Calculated properties

Sr$_{2}$CuF$_{6}$ (space group Cmce, no. 64); r²SCAN+U; theoretical minimum direct energy gap: 4.19 eV
NiV$_{3}$O$_{8}$ (space group P1, no. 1); r²SCAN+U (remark: the magnetic order is undecided); total magnetic moment per atom: 0.25 μB/atom
ordered RuSe$_{0.5}$S$_{1.5}$ (space group R$\bar{3}$, no. 148), temperature: 600, bands: hse06, carriers: electrons, doping: 19; AMSET without the carriers' screening of phonons (r²SCAN's bands fitted to HSE06's, with spin-orbit coupling); n-type carrier mobility at 600 K computed with AMSET: 179 cm²/Vs; μ$_{e}$ (AMSET, 600 K, second-best axis): 176 cm²/Vs; Fröhlich scattering fraction for electrons in the impurity-free crystal at 600 K: 99 %; inverse electron lifetime due to polar phonons in the impurity-free crystal at 600 K: 24.8 per ps; AMSET-calculated mobility at 600 K for an electron concentration of 10¹⁹ cm⁻³: 129 cm²/Vs; electron conductivity σ$_{n}$ at 600 K (10¹⁹ electrons/cm³, AMSET): 207 S/cm
orthorhombic yttrium chromite, temperature: 600; Boltzmann equation in the hybrid HSE06; mean frequency-normalised phonon linewidth at 600 K from HSE06 Boltzmann transport: 3.11 %; coherence fraction κ$_{C}$/κ$_{L}$ at 600 K (HSE06, BTE): 12.59 %
HfSnO4 (space group Cmmm); r2SCAN; lattice thermal conductivity along the a axis at 300 K from the Boltzmann transport equation with r2SCAN: 27.14 W/m-K; BTE-calculated b-direction phonon thermal conductivity κ$_{ph}$ at 300 K in r2SCAN: 25.41 W/m-K; phonon thermal conductivity along the c axis at 300 K from r2SCAN Boltzmann transport calculations: 46.83 W/m-K; cutoff MFP giving half of the total lattice thermal conductivity at 300 K by the BTE with the r2SCAN meta-GGA: 75.6 nm; isotope-pure κ$_{ph}$ at T = 300 K, averaged over directions (BTE, r2SCAN): 33.75 W/m-K; relative weight of four-phonon processes in the scattering of heat-conducting phonons at 300 K (r2SCAN Boltzmann transport): 3.6 %
perovskite CaMoO$_{3}$; r²SCAN+U+rVV10; maximum atomic magnetic moment μ$_{max}$: 1.01 μB; saturation magnetic polarisation J$_{s}$: 0.00 T; ferromagnetic stabilization energy relative to the lowest competing magnetic order: -65 meV per magnetic atom
InSb$_{2}$Te$_{4}$ (space group R$\bar{3}$m, no. 166); G0W0 from r²SCAN; reduction in band dispersion at E$_{F}$ by G₀W₀ corrections to r²SCAN: -3 %; occupied quasiparticle bandwidth from one-shot GW on r2SCAN: 6.18 eV; G_0W_0(r²SCAN) QP spectral weight Z at the Fermi energy: 0.728
AlGeP (space group P3m1, no. 156), (11$\bar{2}$0) facet; r2SCAN; surface energy: 1.08 J/m²
Nd$_{3}$CdO (space group Pm$\bar{3}$m, no. 221); r2SCAN; bulk modulus K: 74 GPa
Sr$_{3}$Pd$_{2}$P$_{3}$ (space group P$\bar{6}$2m, no. 189); r2SCAN; cell volume per atom: 24.4 Å^3/atom
Ca$_{3}$Cu$_{4}$Si$_{4}$ (space group Immm, no. 71); r2SCAN; ΔH$_{f}$: -0.43 eV/atom
ZnGa$_{3}$ON$_{3}$ (space group Pmn2$_{1}$, no. 31); r²SCAN, of the electrons alone, at long wavelengths; birefringence: 0.043; refractive index: 2.265
BaSn$_{2}$S$_{3}$ (space group P2$_{1}$/m, no. 11); derived from AMSET without the carriers' screening of phonons (r²SCAN's bands fitted to HSE06's, with spin-orbit coupling), and from the phonons' Boltzmann equation (r²SCAN+rVV10); figure of merit zT at 900 K and optimal hole doping, with κ$_{l}$ scaled from its 300 K value: 0.377
RbZn(SO$_{4}$)Cl (space group P2$_{1}$/c, no. 14); r2SCAN; theoretical band-gap energy: 5.44 eV
ZnAl2O4 spinel (space group Fd-3m); Boltzmann equation in r²SCAN; fraction of the phonon thermal conductivity carried by interband tunneling at 300 K (r2SCAN BTE): 3.31 %; ratio of maximum to minimum directional lattice thermal conductivity at 300 K from the Boltzmann transport equation with the r2SCAN functional: 1.00; r2SCAN BTE phonon thermal conductivity κ$_{ph}$ in the direction of poorest heat conduction at 300 K: 29.18 W/m-K; average relative linewidth ⟨Γ/ω⟩ at 300 K from the r2SCAN phonon Boltzmann equation: 0.79 %; isotropic average of the lattice thermal conductivity at 300 K at the r2SCAN level: 29.2 W/m-K [experimental value: thermal conductivity = 27.3 W/(m K) (ceramic, 97.0% dense, xenon flash)]
CrAl$_{7}$ (space group Cmmm, no. 65), (2 0 1) facet; r2SCAN; surface energy: 1.12 J/m²
Cu2InGaS4 (space group I-4); r2SCAN; lattice thermal conductivity along the a axis at 300 K from the Boltzmann transport equation with r2SCAN: 8.14 W/m-K; BTE-calculated b-direction phonon thermal conductivity κ$_{ph}$ at 300 K in r2SCAN: 8.14 W/m-K; phonon thermal conductivity along the c axis at 300 K from r2SCAN Boltzmann transport calculations: 7.99 W/m-K; cutoff MFP giving half of the total lattice thermal conductivity at 300 K by the BTE with the r2SCAN meta-GGA: 178.9 nm; isotope-pure κ$_{ph}$ at T = 300 K, averaged over directions (BTE, r2SCAN): 8.13 W/m-K; relative weight of four-phonon processes in the scattering of heat-conducting phonons at 300 K (r2SCAN Boltzmann transport): 15.3 %
MgCd$_{2}$ZnTe$_{4}$ (space group I$\bar{4}$, no. 82), temperature: 300, mass of: Mg, mass: 112.4; Boltzmann equation in the hybrid HSE06, with Mg's mass set to 112.4; orientationally averaged κ$_{ph}$ at T = 300 K from the BTE with HSE06 force constants and an artificial mass for one element: 5.48 W/m-K; κ$_{L}$ along the highest-κ$_{L}$ direction with one element's mass modified (BTE, HSE06, 300 K): 5.61 W/m-K; lattice thermal conductivity along the least conductive direction at 300 K (BTE, HSE06, atomic mass of one element changed): 5.21 W/m-K; κ$_{L}$,max/κ$_{L}$,min at 300 K (HSE06 phonon BTE, mass of one element altered): 1.08; average κ$_{L}$ without isotope scattering at 300 K (HSE06 BTE, one element's mass modified): 5.57 W/m-K; phonon ⟨Γ/ω⟩ at 300 K (HSE06, BTE, modified mass for one element): 1.39 %
ordered Cd$_{0.25}$Zn$_{0.75}$Te (space group P$\bar{4}$3m, no. 215); r²SCAN+rVV10; cell volume per atom: 29.7 Å^3/atom
Pb$_{3}$MoO$_{6}$ (space group C2/c, no. 15); r²SCAN+rVV10; cell volume per atom: 16.7 Å^3/atom
AgInSnS4 (space group Imma); a model fitted to full electron-phonon transport (PBEsol, on bands fitted to HSE06's); optimal orientation-averaged n-type S²σ from a model fitted to full e-ph matrix elements: 5.2 μW/(cm K²)
CaCu$_{2}$O$_{2}$ (space group I4$_{1}$/amd, no. 141); PBE0; cell volume per atom: 13.3 Å^3/atom
TaNb4C5 (space group Immm); r2SCAN; shear modulus: 217 GPa; Young's modulus E: 530 GPa
Ag$_{4}$Mo$_{5}$O$_{17}$ (space group P$\bar{1}$, no. 2); HSE06; ΔH$_{f}$: -1.51 eV/atom
ordered AlSb$_{0.125}$P$_{0.875}$ (space group F$\bar{4}$3m, no. 216); r2SCAN; cell volume per atom: 21.6 Å^3/atom
Li$_{3}$Ga$_{2}$ (space group R$\bar{3}$m, no. 166); phonons alone in r²SCAN, at 300 K; electron mean free path λ at 300 K (r2SCAN): 12.8 nm
ordered Mg$_{0.75}$Hg$_{0.25}$O (space group Cm, no. 8); HSE06; theoretical minimum direct energy gap: 2.21 eV; crystal density: 5.34 g/cc; decomposition energy ΔE$_{d}$ (compound minus competing phases): 145 meV per atom
GeSi$_{2}$O$_{6}$ (space group C2/c, no. 15); r²SCAN, of the electrons alone, at long wavelengths; birefringence: 0.048; refractive index: 1.538
Na$_{5}$Co$_{3}$F$_{12}$ (space group P$\bar{6}$2m, no. 189); r²SCAN+U; bulk modulus K: 56 GPa
orthorhombic perovskite CaVO$_{3}$; r2SCAN; maximum atomic magnetic moment μ$_{max}$: 0.81 μB; saturation magnetic polarisation J$_{s}$: 0.22 T; absolute DOS spin polarization at E$_{F}$: 100 %; ferromagnetic stabilization energy relative to the lowest competing magnetic order: 11 meV per magnetic atom
LiLa2NbO6 (space group P21/c); HSEsol; theoretical minimum direct energy gap: 5.20 eV; theoretical band-gap energy (incl. SOC): 5.14 eV; crystal density: 6.28 g/cc; decomposition energy ΔE$_{d}$ (compound minus competing phases): 2 meV per atom
Li2Mn3Si2O8 (space group P1); r²SCAN+U; total magnetic moment per atom: 0.00 μB/atom